Task: estimate the SG4 result for the (110) surface of tetragonal Hf4ZrC5 in I4/m (thickness t = 20.7 Å).
Answer: density of states within about 0.2 eV of the Fermi level 0.131 states/eV per atom